Computed values

Cd2SeTe (R3m), at 3 GPa by vdW-DF-cx -> atomic volume 30 Å³/atom
As3 In4 P1 (Pmm2) by GFN1-xTB (tight binding) -> lowest optical phonon frequency at Γ (imaginary shown as negative) 12.57 cm^-1